Calculated properties

We ran PBE0-D3(BJ)/SMD//B3LYP-D4 on the aqueous cleavage of the Sn-O bond of Sn(OH)2F-OSn(OH)3 (a cluster model of SnO2) by F⁻ (3 further explicit waters, etchant at 1 mol/L, a path on which the metal first binds the new group) (remark: this method missed its lab check; includes the metal's uptake of water; the metal may hold too few waters; forms with a further bridge, which can be much lower, were left out) and found that its Gibbs energy of the reactant complex relative to the separated reactants (25 °C) is -80.6 kJ/mol, its Gibbs energy of the first transition state relative to the separated reactants (Sn-F forms, 25 °C) is -64.3 kJ/mol, its Gibbs energy of the intermediate relative to the separated reactants (with the bond whole and a new group other than water on the metal, 25 °C) is -121.6 kJ/mol, its Gibbs energy of the second transition state relative to the separated reactants (Sn-O breaks, 25 °C) is -71.0 kJ/mol and its Gibbs energy of the product complex relative to the separated reactants (25 °C) is -87.1 kJ/mol. When the reaction O-H* + MoOF4 → O-MoF4(OH)* on amorphous SiO2 with 4.1 OH per nm² (1.45 nm² cell, gas at 10 Pa) is calculated with transition-state theory on rev-vdW-DF2//r2SCAN+rVV10 (remark: this method missed its lab check on sticking probabilities; one patch of a glass that a learned potential made; the product can fall back, so it assumes a further step that takes 1 s; the slab has a lower form; with estimated vibrations), the log10 of the net rate per site in s⁻¹, ignoring competing reactions (150 °C) is -10.6, the log10 of the net rate per site in s⁻¹, ignoring competing reactions (250 °C) is -11.2, the log10 of the net rate per site in s⁻¹, ignoring competing reactions (350 °C) is -11.7 and the log10 of the net rate per site in s⁻¹, ignoring competing reactions (450 °C) is -12.0. We ran HSE06 ΔSCF on r2SCAN geometries on an O atom (neighbours Ga at 1.80 Å (which has 4 O), Ga at 1.90 Å (6 O), Zn at 1.99 Å (4 O)) in amorphous Ga-Zn oxide (Ga:Zn = 2:1) (defect-free, quenched sample 2) (remark: not checked against measurements; a learned potential made the glass) and found that its core-level O 1s binding-energy shift (relative to its element's mean in the defect-free film) is -0.56 eV. When sigma-5 (310)[001] symmetric tilt grain boundary in fcc Ir with W impurity (solute concentration at the boundary of 1 atom/0.94 nm²) is calculated with RPBE (remark: the same calculation in r2SCAN missed its lab check), the segregation energy from a substitutional site in bulk Ir (negative if bound) (most stable site) is -0.29 eV. When interstitial Y in diamond cubic Si (Fd-3m) (charge +2, spin 1/2, about C3v symmetry, nucleus: Si with 4 Si at 2.34 to 2.36 Å, 4.58 Å from the atom with the most spin, mean of 3 alike) is calculated with PBEsol on HSE06 geometries (remark: rough, as it's sensitive to the k-mesh; the isotropic part lacks core polarization), the isotropic ²⁹Si hyperfine coupling a is -11.8 MHz and the axial ²⁹Si hyperfine coupling b (A∥ = a + 2b) is -0.16 MHz. When Mn on the Al site at the Σ3 (111)[1-10] symmetric tilt grain boundary of CsCl-type RuAl (boundary loaded with 1.62 solute atoms per nm²) is calculated with LDA + Landauer transport (remark: the same calculation in r2SCAN missed its lab check on pure metals' clean boundaries; the solute hardly binds there; the solute's site lies off the boundary plane; what a magnetic solute adds depends strongly on the functional; may not be converged), the specific resistance added to the clean boundary's is 0.060 fΩ m², the specific resistance is 1.54 fΩ m², the mean electron reflection probability is 68.2 % and the Landauer conductance per area is 0.4417 ×10¹⁵ S/m². We ran HISS on tin replacing silicon (SnSi) in sinoite (disilicon dinitride oxide) (total magnetic moment 1 μB for q = -1 and 0 μB for q = -2) (remark: one charge is never the lowest (negative U); such values missed their lab check) and found that its vertical emission energy if radiative (electron capture at charge -1) is 0.29 eV, its vertical photoionization energy (electron release from charge -2) is 4.65 eV, its vertical emission energy if radiative (hole capture at charge -2) is 2.78 eV and its vertical photoionization energy (hole release from charge -1) is 7.14 eV. When an O atom (in HO2; bonded to O, and to Ti of the surface) of reacted O2 (turned into HO2 (with H from the slab, on Ti)) on TiN(111) covered by 2/3 ML O + 1/3 ML OH, both on the N sites that continue the bulk lattice (1.08 nm⁻² coverage) is calculated with r2SCAN+rVV10 (remark: an idealized termination; other products may be lower), the bond length O-O is 1.47 Å, the bond length O-Ti (to the surface) is 1.87 Å and the height above the adsorbate-free surface's top heavy atom is 2.4 Å.